Computed values

Mg2Cd3S4Te (I-4m2), Cu substituting for Mg, 25% Cu by PBEsol+U => net μ_spin per cell 0.919 Bohr magnetons, highest spin moment of any atom 0.265 Bohr magnetons
tetragonal FeSi2 (P4/mmm), Co incorporated on the Fe sublattice, 12.5% Co substitution by PBEsol+SOC (remark: doubtful) => net μ_spin per cell 0.587 Bohr magnetons
NaAg3HfS4 (P-43m), Hg substituting for Na, 1 in 4 by r2SCAN => net μ_spin per cell 1 Bohr magnetons, highest spin moment of any atom 0.366 Bohr magnetons
tetragonal BeCdO2 (I-42d), N incorporated on the O sublattice, 12.5% N substitution by optB86b-vdW => net μ_spin per cell 1 Bohr magnetons, highest spin moment of any atom 0.450 Bohr magnetons
TiSiC2 (P-4m2), neutral Si vacancy, 32-atom cell by rev-vdW-DF2 (remark: doubtful: the moment doesn't fit the electron count, so bands are partly filled on this k-mesh) => net μ_spin per cell 2.291 Bohr magnetons, highest spin moment of any atom 0.175 Bohr magnetons
Bi2O2Se (I4/mmm), Ru substituting for Bi, 6.25% Ru by PBEsol => net μ_spin per cell 3 Bohr magnetons, highest spin moment of any atom 1.935 Bohr magnetons
rhombohedral Mg2Zn3SSe4 (R3m), Bi incorporated on the Mg sublattice (site 2 of 2), 1 of 8 replaced by rev-vdW-DF2 => net μ_spin per cell 0.926 Bohr magnetons, highest spin moment of any atom 0.323 Bohr magnetons
alpha-Cu3V2O8 (P-1), P substituting for V, 1 in 4 by r2SCAN+rVV10 => net μ_spin per cell 6 Bohr magnetons, highest spin moment of any atom 0.710 Bohr magnetons